Task: estimate the DFT (LDA) result for K2H2Te (space group C2/c) (remark: doubtful).
Answer: CBM effective mass 0.43 mₑ

Q: What does rMS-RPBEl give for ordered Mg0.4Cd0.6S0.2Te0.8 (space group R3m)?
A: The CBM effective mass is 0.13 mₑ.

Task: estimate the r²SCAN+D3(BJ) result for the potassium silver gallium sulfide KAgGa2S4 (space group I-42m).
Answer: CBM effective mass 0.22 mₑ

Q: What does HSE12 give for Mg2ZnS2Se (space group Cmc21)?
A: The CBM effective mass is 0.23 mₑ.

Task: estimate the DFT-HSE06 result for ordered Sn0.4Ge0.6Se0.4Te0.6 (space group R3m).
Answer: CBM effective mass 0.22 mₑ

Task: estimate the HSEsol result for the barium tin lead oxide Ba2SnPbO6 (space group C2/m).
Answer: CBM effective mass 0.24 mₑ

Task: estimate the optB88-vdW result for ordered In2Se0.5S2.5 (space group Cm) (remark: doubtful).
Answer: CBM effective mass 0.43 mₑ

Q: What does r²SCAN+D3(BJ) give for La2GaSbTe6 (space group Cm) (remark: doubtful: the gap is so narrow that the bands may be inverted)?
A: The CBM effective mass is 0.30 mₑ.

Task: estimate the PBEsol+D3(BJ)-ATM result for BaSnN2 (space group I-42d).
Answer: CBM effective mass 0.29 mₑ

Q: What does DFT (LDA) give for the yttrium silver sulfide YAgS2 (space group P-421m)?
A: The CBM effective mass is 0.49 mₑ.

Q: What does DFT-PBEsol give for MgTiRhTl intermetallic (space group F-43m)?
A: The CBM effective mass is 1.26 mₑ.

Task: estimate the DFT-PBEsol result for ordered CdSn0.5Si0.5P2 (space group I-4).
Answer: CBM effective mass 0.11 mₑ

Q: What does DFT-PBEsol give for CsZnAs (space group P63/mmc)?
A: The CBM effective mass is 0.04 mₑ.

Task: estimate the DFT-r2SCAN result for ordered Mg0.4Cd0.6Se0.4S0.6 (space group Cm).
Answer: CBM effective mass 0.19 mₑ

Q: What does vdW-DF3-opt1 give for BaBi2Te4 (space group R-3m)?
A: The CBM effective mass is 0.14 mₑ.

Task: estimate the LDA+SOC result for the lithium yttrium selenide LiYSe2 (space group P-3m1).
Answer: CBM effective mass 0.53 mₑ

Q: What does DFT (LDA) give for Ag2SnGeBr6 (space group R3)?
A: The CBM effective mass is 1.16 mₑ.

Q: What does TASK give for the potassium calcium arsenide KCaAs (space group P4/nmm)?
A: The CBM effective mass is 0.95 mₑ.

Q: What does rSCAN give for ordered Ba0.5Sr0.5SnN2 (space group I-4)?
A: The CBM effective mass is 0.27 mₑ.

Q: What does DFT-r2SCAN give for B3Al2P2Sb3 (space group R3m)?
A: The CBM effective mass is 0.34 mₑ.

Q: What does DFT (LDA) give for the rubidium thallium indium telluride Rb2TlInTe2 (space group Pm)?
A: The CBM effective mass is 0.60 mₑ.

Q: What does DFT-r2SCAN give for Cd2ZnSeTe2 (space group Imm2)?
A: The CBM effective mass is 0.10 mₑ.

Task: estimate the DFT-PBEsol result for K2CdSnS3Se (space group Cm).
Answer: CBM effective mass 0.25 mₑ

Q: What does DFT (LDA) give for Zn2SnGeN4 (space group I-4)?
A: The CBM effective mass is 0.10 mₑ.